Calculated properties

tetragonal calcium copper zinc germanide (Ca<sub>2</sub>Cu<sub>3</sub>ZnGe<sub>4</sub>) (P-4m2), neutral Ca vacancy (VCa), 30-site supercell, all Δμ = 0 relative to the elemental phases by BEEF-vdW (remark: doubtful: it includes the strain energy of another functional's geometry) => energy of formation 2.99 eV
orthorhombic iron platinum germanide (Fe<sub>2</sub>Pt<sub>5</sub>Ge) (Pbam) by DFT-PBEsol => unit cell dimension a 5.436 Å, lattice constant b 10.66 Å, cell length c 3.930 Å
Mn2CrGeN (I4/mcm), (100) surface, 7.8 Å film by DFT-PBEsol (remark: doubtful) => magnetization M 0.95 μB/atom
trigonal Pb<sub>6</sub>Se<sub>5</sub>Te (P-3m1) by rSCAN (remark: doubtful) => harmonic average of the effective mass of holes over crystal directions 0.140 m₀
monoclinic ZrSe<sub>2</sub>I<sub>2</sub> (C2/m), nanosheet, 4L by rVV10 => CBM depth below vacuum 4.74 eV
tetragonal intermetallic NbVMn<sub>2</sub> (P4/mmm) by DFT-r2SCAN (remark: without LO-TO splitting) => maximum zone-center phonon frequency (no LO-TO splitting) 358 cm^-1
V5Ga2Si (Fmmm), neutral Ga vacancy, 32-atom cell by DFT-HSE06 => D(E) averaged from about 0.4 eV below to about 0.4 eV above E<sub>F</sub> 0.417 states/eV per atom
In5Ga2As7 (R3m), neutral As vacancy (site 3 of 7), 42-atom cell by r2SCAN+D3(BJ)-ATM (remark: doubtful: the moment doesn't fit the electron count, so bands are partly filled on this k-mesh) => total magnetic moment per cell 0.556 Bohr magnetons, highest spin moment of any atom 0.060 Bohr magnetons
rhombohedral intermetallic Ta<sub>2</sub>W<sub>2</sub>Mo (R-3m), W-site Hf (HfW), 1 out of 14 by DFT-HSE06 => substitution energy 0.86 eV
VRh2 (Fmmm) by DFT-r2SCAN => unit cell dimension a 3.839 Å, lattice constant b 3.845 Å, cell length c 11.02 Å, mass per unit volume 10.48 g/cm³, average distance from each atom to its closest neighbor 2.587 Å, average distance between V and its 12 nearest neighbours 2.631 Å
cubic intermetallic TiRhCoSn (F-43m), (110)-oriented surface, film thickness 4.4 Å by DFT-r2SCAN (remark: not the ground state; doubtful) => surface energy 1.68 J m⁻²
hexagonal Nb<sub>5</sub>BSi<sub>3</sub> (P6<sub>3</sub>/mcm), B-site Ga (GaB), 1 out of 4 by OFR2 => D(E) averaged from about 0.4 eV below to about 0.4 eV above E<sub>F</sub> 0.466 states/eV per atom
monoclinic intermetallic Ni<sub>3</sub>In<sub>4</sub> (C2/m) by DFT-HSE06 => D(E) averaged from about 0.2 eV below to about 0.2 eV above E<sub>F</sub> 0.386 states/eV per atom
orthorhombic palladium sulfide (Pd<sub>3</sub>S) (Cmcm), Pd-site Sb (SbPd) (10-fold site), doped with 2.08% antimony by DFT-HSE06 (remark: doubtful: the average over energy may be far from the value at the Fermi level itself, and can even change the other way) => D(E) averaged from about 0.4 eV below to about 0.4 eV above E<sub>F</sub> 0.322 states/eV per atom
ZnAl2O4 spinel (Fd-3m), Br substituting for O, 1 in 16 by DFT-r2SCAN => unit cell dimension a 8.274 Å, average distance from the impurity site to the 4 nearest atoms 2.455 Å, volume change per atom 7.299 %
monoclinic scandium indium sulfide (ScIn<sub>3</sub>S<sub>6</sub>) (P2<sub>1</sub>/m), neutral In vacancy (VIn) (site 2 of 3), 40-site supercell, all Δμ = 0 relative to the elemental phases by BEEF-vdW (remark: doubtful: it includes the strain energy of another functional's geometry) => energy of formation 2.53 eV
trigonal intermetallic Ti<sub>10</sub>Sn<sub>7</sub> (P-31m), Ti-site Hf (HfTi) (14-fold site), 1 out of 20 by DFT-HSE06 => D(E) averaged from about 0.4 eV below to about 0.4 eV above E<sub>F</sub> 0.596 states/eV per atom
rhombohedral CdHg<sub>3</sub>S<sub>2</sub>Te<sub>2</sub> (R3m), S-site As (AsS) (site 2 of 2), doped with 25% arsenic by DFT-PBEsol => calculated highest occupied to lowest unoccupied eigenvalue gap 0.000 eV
orthorhombic barium tin telluride (BaSn<sub>2</sub>Te<sub>3</sub>) (Pmc2<sub>1</sub>), neutral antisite Sn on the Te sublattice (SnTe) (next to 2 Ba and 4 Sn), 24-site supercell, all Δμ = 0 relative to the elemental phases by DFT (LDA) (remark: doubtful: it includes the strain energy of another functional's geometry) => energy of formation 1.98 eV
monoclinic intermetallic LaAu<sub>2</sub>ZnAl<sub>2</sub> (C2/m), Au-site Ga (GaAu), 1 out of 8 by DFT-r2SCAN => D(E) averaged from about 0.4 eV below to about 0.4 eV above E<sub>F</sub> 0.392 states/eV per atom
Mn3Pd4In (I4/mmm), Cd substituting for In, 1 in 4 by DFT-PBEsol => D(E) averaged from about 0.4 eV below to about 0.4 eV above E<sub>F</sub> 0.402 states/eV per atom, spin polarization near the Fermi level 2.13 %, total magnetic moment per cell 0.360 Bohr magnetons, highest spin moment of any atom 3.969 Bohr magnetons
orthorhombic cesium uranium gold selenide (CsUAuSe<sub>3</sub>) (Cmcm), (110)-oriented surface, film thickness 4.0 Å by DFT-PBEsol => CBM depth below vacuum 3.35 eV
BiSbSeTe2 (R-3m), sheet, 1 layer by r2SCAN+D3(BJ) => cleavage energy 0.32 J m⁻²
tetragonal intermetallic Ti<sub>6</sub>CoCu (I4/mmm) by PET-OMat-S (machine-learned potential) => E<sub>f</sub> -0.12 eV atom⁻¹
tetragonal intermetallic Sr<sub>2</sub>Ir<sub>4</sub>ZnSn<sub>3</sub> (P-4m2), neutral Sn vacancy (VSn) (4-fold site), 30-site supercell, all Δμ = 0 relative to the elemental phases by DFT-r2SCAN => energy of formation 2.83 eV
NaInGe2O6 (C2/c), N substituting for O (2-fold site), 1 in 24 by SevenNet-0 (machine-learned potential) => substitution energy 4.54 eV
monoclinic SrSeO<sub>4</sub> (P2<sub>1</sub>/c), (001)-oriented surface, film thickness 3.5 Å by DFT-HSE06 => average distance from each atom to its closest neighbor 1.781 Å, distance between the top and bottom atomic planes of the slab 3.141 Å, shortest interatomic distance 1.631 Å
MgMoF6 (R-3), neutral Mg-on-Mo antisite, 32-atom cell, from the pure elements by DFT-r2SCAN (remark: doubtful: it relaxed to a cell whose proportions differ from the given one's by over 8%) => energy of formation -0.05 eV
orthorhombic lanthanum platinum hafnium germanide (La<sub>2</sub>Pt<sub>3</sub>HfGe<sub>4</sub>) (C222), Ge-site Sb (SbGe) (site 1 of 3), 1 out of 12 by N12 => D(E) averaged from about 0.4 eV below to about 0.4 eV above E<sub>F</sub> 0.420 states/eV per atom
β-MoB by vdW-DF3-opt2 (remark: doubtful: it includes the strain energy of another functional's geometry) => E<sub>f</sub> -0.50 eV atom⁻¹ [lab value: MoB (phase not stated): formation enthalpy -21 kcal/mol (298 K)]
pyrite PdN2 (Pa-3), (001) surface, 9.7 Å film by DFT-HSE06 => valence band maximum below the vacuum level 4.22 eV
tetragonal intermetallic CaPtGa<sub>5</sub> (P4/mmm), Ga-site Al (AlGa) (12-fold site), 1 out of 20 by DFT-r2SCAN => substitution energy 0.07 eV